Calculated properties

c-In2O3, Mg replacing In, charge +1, spin 1, on the In site with 6 O at a mean 2.19 Å, about C1 symmetry, nucleus: In with 5 O at 2.08 to 2.20 Å, 2.53 Å from the atom with the most spin by r²SCAN on HSE06 geometries (remark: a lower, rearranged state exists) => quadrupolar coupling constant CQ of ¹¹⁵In -124 MHz, Voronoi atomic spin population ρ -0.006 electrons
InGaZnO4 [P2/m], N replacing O adjacent to Li replacing Zn, Ga and Zn ordered in rows, charge +1, spin 1/2, on the O site with 2 Ga and 2 Zn at a mean 2.03 Å, about C1 symmetry, nucleus: In with 6 O at 2.09 to 2.28 Å, 3.02 Å from the atom with the most spin by PBEsol on HSE06 geometries (remark: this charge is never the stable one) => quadrupolar coupling constant CQ of ¹¹⁵In 120 MHz, Voronoi atomic spin population ρ 0.001 electrons